Computed values

| formula | space group | method | theoretical Eg^dir [eV] | lab value |
|---|---|---|---|---|
| wurtzite MgO | P63mc | DFT (PBE) | 3.406 | MgO (rock-salt, Fm-3m): band gap = 7.8 eV (approximate) |